Computed values

Q: What does PBEsol give for Zn-doped anatase TiO2 with 1 Zn on the Ti sublattice and 2 H at interstitial sites per 8 f.u. (lowest-energy config. found, stress σ = 0, s.g. P1, ideal anatase axes a ≤ b) (remark: the same calculation in PBEsol on the r2SCAN+rVV10 structure missed its lab check)?
A: The optical permittivity along a is 6.50, the optical permittivity along b is 6.50 and the optical permittivity along c is 5.62.

Task: estimate the PBEsol on r2SCAN+rVV10 geometries result for RP-structured Ca3Hf2O7 (fully relaxed, space group Cmc2_1, axes of the ideal Ruddlesden-Popper cell with a ≤ b) (remark: this method missed its lab check).
Answer: optical permittivity along a 4.22, optical permittivity along b 4.22 and optical permittivity along c 4.14

Q: What does LDA give for a (001)-oriented rock-salt MgO/BeO superlattice (3 and 1 cation planes in turn, stress-free, space group Pmc21, pseudocubic axes a ≤ b) (remark: the same calculation in PBEsol on the r2SCAN+rVV10 structure missed its lab check; functionals give different space groups)?
A: The optical permittivity along a is 3.14, the optical permittivity along b is 3.14 and the optical permittivity along c is 3.21.

Task: estimate the PBEsol on r2SCAN+rVV10 geometries result for anatase-phase TiO2 in which 1 La and 1 Ta replace Ti atoms in a cell of 16 formula units (lowest-energy config. found, stress σ = 0, s.g. C2, ideal anatase axes a ≤ b) (remark: this method missed its lab check).
Answer: optical permittivity along a 6.23, optical permittivity along b 6.23 and optical permittivity along c 5.62